formula	symmetry	system	theory	remark	result
interstitial O in amorphous In-Ga-Zn oxide (In:Ga:Zn = 1:3:6)	-	at a site where it rests at charge 0 as a peroxide ion, with O bonded to Zn at 1.96 Å, Zn at 1.98 Å, and O bonded to Zn at 2.01 Å, Zn at 2.07 Å	HSE06 (relaxed in HSE06)	a learned potential made the glass; not checked against measurements, and a related check on crystals missed; the RPA puts such levels lower in energy; one site in one model; includes a lasting rearrangement of the glass	(0/2−) transition level below the conduction band 1.17 eV
gas-phase dissociative electron attachment e⁻ + HNEtMe → CH2NHMe + CH3⁻	-	parent molecule: ethylmethylamine	CCSD(T)//ωB97X-D3(BJ)	not checked against measurements	thermochemical threshold at 0 K 3.41 eV
α-Al2O3	R-3c	vacancy of O next to a vacancy of O, charge -2, atom: Al with 3 O at 1.92 to 2.16 Å and 1 Al at 2.40 Å, 1.3 Å from the defect	r2SCAN ΔSCF	such values missed their lab check, which had only other elements	change in aluminum 2p binding energy from its perfect-crystal value -3.30 eV; Al 2p BE shift due to initial-state effects, relative to the perfect lattice -2.40 eV; final-state contribution to the Al 2p core-level shift relative to the perfect crystal -0.90 eV
pair of neutral Li and Ge atoms in vacuum	-	lowest electronic state found, head-on collision, by centre-of-mass energy	scalar-relativistic MP2	not checked against measurements	r_min(E = 1000 eV) 0.2717 Å; r_min(E = 3000 eV) 0.1616 Å
pair of neutral F and Co atoms in vacuum	-	lowest electronic state found, relative to the separate atoms	scalar-relativistic Hartree-Fock	not checked against measurements	interaction energy ΔE_int at 0.4 Å 954.0 eV; interaction energy ΔE_int at 0.45 Å 660.4 eV; interaction energy ΔE_int at 0.5 Å 465.9 eV; interaction energy ΔE_int at 0.6 Å 247.7 eV; interaction energy ΔE_int at 0.7 Å 143.4 eV; interaction energy ΔE_int at 0.8 Å 87.67 eV
gaseous Ag(mmp)	-	mmp: 1-methoxy-2-methyl-2-propoxo	PBE0-D3(BJ)	-	shortest Ag–O bond distance between the central atom and a ligand 2.066 Å; longest Ag-O bond length, centre to ligand 2.571 Å; q(Ag) of the central atom, IAO 0.64 e; q_Bader(Ag), central atom 0.60 e
H atom in an interstitial position near the boundary between orthorhombic Hf0.5Zr0.5O2(100) and amorphous SiO2	-	2.8 Å into the amorphous SiO2 from interface 2, bonded to 1 O at charge +1, bonded to 1 Si + 1 Zr at charge -1	DFT (r2SCAN)	one site in one model; its depth differs with its charge; the same calculation in HSE06 missed its lab check	effective U for charge state 0 -2.67 eV
polar orthorhombic (Pca21) ZrO2 with La on 6.25% of the cation sites, Y on 6.25% of the cation sites and compensating vacancies on 3.12% of the O sites	-	stress-free, one quasi-random Zr28La2Y2O62 cell, single domain, axis 1 the long one and 3 along the polarization as counted from fluorite	DFT-PBEsol	not checked against measurements; the polar phase is strongly distorted	piezoelectric modulus d31 17.0 pm/V; piezoelectric modulus d32 -9.1 pm/V; piezoelectric modulus d15 8.3 pm/V; piezoelectric modulus d24 28.2 pm/V
breaking of the Ge-Si bond in a cluster model of SiGe, GeF3-SiH3, on reaction with OH⁻ in the aqueous phase	-	3 further explicit waters, etchant at 1 mol/L, associative path	PBE0-D3(BJ)/SMD//B3LYP-D4	this method missed its lab check; no saddle was found, so a constrained structure stands in for it; in ωB97M-V/SMD it lies below a neighboring minimum, so is no barrier from that side	activation free energy ΔG‡ from the isolated reactants to TS1 at 25 °C (H transfer with formation of the Ge-O bond) 33.8 kJ/mol
gas-phase ion-pair formation e⁻ + MeOCH2CH2OMe → CH3OCH2CH2⁺ (rearranged) + OCH3⁻ + e⁻	-	parent molecule: 1,2-dimethoxyethane	B2GP-PLYP-D3(BJ)//ωB97X-D3(BJ)	not checked against measurements	thermochemical threshold at 0 K 7.92 eV
pair of neutral La and Tl atoms in vacuum	-	lowest electronic state found, relative to the separate atoms	scalar-relativistic Hartree-Fock	not checked against measurements; lacks spin-orbit coupling, which matters here	interaction energy ΔE_int at 1.2 Å 163.6 eV; interaction energy ΔE_int at 1.3 Å 111.1 eV; interaction energy ΔE_int at 1.4 Å 77.07 eV; interaction energy ΔE_int at 1.5 Å 54.25 eV; interaction energy ΔE_int at 1.6 Å 38.57 eV; interaction energy ΔE_int at 1.8 Å 19.82 eV
amorphous Si3N4 with 4.3 NH2 and 4.3 NH per nm²	-	C atom (bonded to 3 H and N; C-N 1.45 Å; one of 7 alike) of intact adsorbed Zr(NMe2)4, coverage 0.86 per nm²	PBEsol ΔSCF on r2SCAN+rVV10 geometries	not checked against measurements; one small patch, and a learned potential made the glass; the surface is metastable, as it has a lower form; partly dissociated, with a bond stretched by over 18%; a bond of the surface opens	C 1s core-electron binding energy shift (ΔCEBE) from C attached to 3 H and one N in gaseous Zr(N(CH3)2)4 -0.71 eV
amorphous In-Ga-Zn oxide (In:Ga:Zn = 2:1:1)	-	Ga atom (bonded to 5 O; 3.33 Å from the defect) at interstitial H (charge -1; as a hydroxyl; nearest metals Zn at 2.5 Å, Zn at 2.6 Å, In at 2.6 Å, In at 2.8 Å and Ga at 2.8 Å)	DFT (r2SCAN)	not checked against measurements; a learned potential made the glass; metals trap two of the electrons, and in HSE06 such forms are almost never as stable as charge +1; includes a lasting rearrangement of the glass; without the cell's charged background, about 0.2 eV higher per unit of positive charge; with the core hole its sign may differ	Ga 1s XPS binding energy shift (initial-state approximation) referenced to the mean of all Ga sites in the defect-free film 0.37 eV; ΔEB(Ga 1s, initial state) with respect to the same site in the defect-free cell 0.04 eV
KNb4O5F	P4/mmm	r2SCAN structure	r2SCAN + Boltzmann transport with a constant mean free path	this method missed its lab check; so anisotropic that a polycrystal's value can lie far from the mean	apparent charge-carrier density from the modulus of the mean Hall constant at 295 K 1.82 ×10²² cm⁻³; μ_Hall/ℓ (T = 295 K, MFP ℓ in nm) 0.992 cm²/Vs
electron-impact ion-pair formation from gas-phase Cr(PF3) giving Cr⁺ + PF3⁻	-	-	PBE0-D3(BJ)//ωB97X-D3(BJ)	not checked against measurements	thermochemical threshold at 0 K 7.38 eV
the gas-phase dissociative ionization e⁻ + GaCl3(NHMe2) → GaCl2(NHMe2) + Cl⁺ + 2 e⁻	-	-	B2GP-PLYP-D3(BJ)//ωB97X-D3(BJ)	not checked against measurements	thermochemical threshold at 0 K 17.44 eV
rutile GeO2	P42/mnm	Si on Ge's site next to a vacancy of O, charge 0, atom: Ge with 5 O at 1.90 to 1.95 Å, 1.7 Å from the defect	r2SCAN ΔSCF	such values missed their lab check	change in germanium 2p binding energy from its perfect-crystal value -0.88 eV; Ge 2p BE shift due to initial-state effects, relative to the perfect lattice -0.30 eV; final-state contribution to the Ge 2p core-level shift relative to the perfect crystal -0.58 eV
gas-phase dissociative electron attachment e⁻ + WF5(NEtMe) → WF5 + NEtMe⁻	-	-	B2GP-PLYP-D3(BJ)//ωB97X-D3(BJ)	not checked against measurements	thermochemical threshold at 0 K 2.77 eV
CF3CO* → CF2CO* + F* on Ir(211)	-	-	harmonic transition-state theory on RPBE//rev-vdW-DF2	-	log10(kf/s⁻¹) at 200 °C -0.1; log10(kf/s⁻¹) at 300 °C 2.3; log10(kf/s⁻¹) at 400 °C 3.9; log₁₀(k_−1/s⁻¹), reverse step, per site with θ = 1 for each reacting adsorbate, T = 300 °C 6.6
(101)-oriented alpha-cristobalite SiO2 with 4.9 Q3 Si-OH surface sites per nm²	-	band of the torsion of OH bonded to Si (mixed with the bend of HfH bonded to five C, N and O; the lower in wavenumber of 2 such; one mode per cell) at the reacting site after the step O-Hf(C5H5)(NMe2)2* → O-HfH(C5H5)(NMe2)* + MeN=CH2 (earlier: HfCp(NMe2)3 binds at O-H and loses NMe2 as HNMe2), 1.6 nm² cell	DFT-PBEsol	such values missed their lab check in r2SCAN+rVV10; the product may have lower forms; less sure, as it couples to atoms that were held	band position (harmonic approximation) 481 cm⁻¹
Mo(NH)* → MoN* + H* on the Mo/N-terminated β-Mo2N(001) surface	-	-	r2SCAN+rVV10//rev-vdW-DF2	the same calculation in rev-vdW-DF2 missed its lab check; the program warned about an electronic state	activation energy from the adsorbed reactant 1.00 eV
gas-phase formation of Zr(C2H5)F3 and Zn(C2H5)F from ZrF4 and Zn(C2H5)2 via ligand exchange	-	-	PBE0-D3(BJ)//ωB97X-D3(BJ)	not checked against measurements	reaction enthalpy ΔHr (298 K) 99.7 kJ/mol
the gas-phase reaction Ti(NHMe)(OMe)3 → Ti(OMe)3 + NHMe	-	-	a collision-limit estimate on CCSD(T)//PBE0-D3(BJ)	not checked against measurements	upper bound on log10(k∞/s⁻¹) at 200 °C -14.7; upper bound on log10(k∞/s⁻¹) at 300 °C -8.5; upper bound on log10(k∞/s⁻¹) at 400 °C -4.2
an isolated pair of neutral P and Au atoms	-	lowest electronic state found, classical scattering by the repulsive part of the potential, by centre-of-mass energy	scalar-relativistic PBE0	not checked against measurements	momentum-transfer cross section at 100 eV 4.03 Å²; momentum-transfer cross section at 300 eV 2.57 Å²; momentum-transfer cross section at 1000 eV 1.37 Å²; momentum-transfer cross section at 3000 eV 0.696 Å²